Computed values

Calculations on Sn incorporated on the Bi sublattice (SnBi) (site 2 of 3) in AgBi₃O₄Br₂ in No. 38 (1 in 9) with r2SCAN yield a total spin moment ms of the cell of 1 μB and a maximum local spin moment of 0.178 μB. Calculations on a neutral H vacancy (site 1 of 3) in CsB3H8 in Cmcm (72-atom cell) with r2SCAN+rVV10 yield a total spin moment ms of the cell of 1 μB and a maximum local spin moment of 0.061 μB.